According to transition-state theory on r2SCAN+rVV10, tris(dimethylamino)(methyl)silane adsorbed on methyl-terminated amorphous SiO2 with residual OH (2.8 Si-CH3 and 1.4 OH per nm²), a model of SiOCH (1.45 nm² slab cell, gas phase at 10 Pa) (remark: not checked against measurements; one patch of a glass that a learned potential made; the slab may have a lower form) has a lg θeq for molecular adsorption at 250 °C, with no reactions considered of -6.5.

According to PBE0-D3(BJ)//ωB97X-D3(BJ), the gas-phase dissociative ionization e⁻ + CFBrI2 → CBrI2 + F⁺ + 2 e⁻ has a thermochemical threshold at 0 K of 21.58 eV.

According to HSE06 + Boltzmann transport with a constant relaxation time, Rh6MgAs4 (P-6m2, No. 187) (structure optimized with r2SCAN) (remark: the same calculation in r2SCAN missed its lab check on Hall coefficients for a constant mean free path) has an initial slope dρ_H/dB of the ordinary Hall resistivity for B ∥ a at 295 K (negative if electron-like) of 1.70 ×10⁻¹⁰ m³/C, a RH (ordinary, B → 0, B ∥ c, T = 295 K, negative if electron-like) of 3.18 ×10⁻¹⁰ m³/C and a direction-averaged initial slope dρ_H/dB of the ordinary Hall resistivity at 295 K (negative if electron-like) of 2.19 ×10⁻¹⁰ m³/C.

At the r2SCAN + T-matrix and Boltzmann transport level, As on Si's site in β-Si3N4 (P63/m) (charge -1, As relaxed off the site, like an interstitial beside a vacancy, no free-carrier scattering, 1e20 defects/cm³, 300 K, relaxation-time approximation) (remark: this method missed its lab check on dopants that give free carriers; the defect's scattering is probably a little low; may not be converged in the phonon mesh; this method makes the pure crystal's conductivity far too high) shows a phonon frequency at 50% cumulative lattice thermal conductivity of 2.7 THz and a Λph at 50% cumulative κph of 410 nm.

At the optB88-vdW//rev-vdW-DF2 level, the SiCl4 adsorbate on (021)-oriented C49 TiSi2 terminated by its Si plane (lattice constants a < c < b) (remark: the same calculation in rev-vdW-DF2 missed its lab check) shows a binding energy to the surface (negative if bound) of -0.46 eV and an E_form (ref. HCl(g), SiH4(g), H2(g)) of -3.72 eV.

According to r2SCAN molecular dynamics, one impact of a neutral 25 eV Ar atom on pristine (100)-oriented Si0.5Ge0.5 surface with p(2×2)-ordered asymmetric dimers (incident along the normal, on a line that passes 0.68 Å from Ge 4.4 Å below the top and 1.25 Å from Si 5.8 Å below the top, slab at 0 K, at the moment of the greatest force on the projectile) (remark: the slab is thin for this impact; one trajectory, not a mean) has a depth z of the projectile (z = 0 at the topmost host atom, z > 0 below) of 2.94 Å.

At the HISS level, an O vacancy in amorphous InGaZnO4 of low density (5.24 g/cm³) (168-atom sample no. 5, Fermi level at the conduction band minimum, against ½O2) (remark: a learned potential made the glass; not checked against measurements; the highest saddle's energy is only estimated; corrected for the glass's own relaxation) shows a sum of the lowest formation energy and the long-range migration barrier, charge +2 of 5.27 eV.

According to r2SCAN+rVV10, the reaction Si-C + H2O → Si-OH + H-C of one molecule with one Si-C bond in Si28B24N54C8H10 model of amorphous SiBCN with 8 at.% hydrogen (one typical bond, r = 1.81 Å, θ(Si–C–X) = 81°/104°/132°, nearest neighbors of attacked Si: 2 N and 2 C, of leaving C: 2 B and 2 Si) (remark: the glass is a bond-switching model; other bonds change too; this glass's gap and easiest reactions may be those of defects; the attacked bond doesn't fully break) has a ZPE of the transition state minus that of the free gas and the empty glass of -0.01 eV and a change in zero-point energy on reaction (from the free molecule and the empty glass) of 0.11 eV.